Formula  Space group  System  Theory  V/N [Å³/atom]
TlCs4Cl5  I4  +1.2% uniaxial strain along [100]  LDA  37.1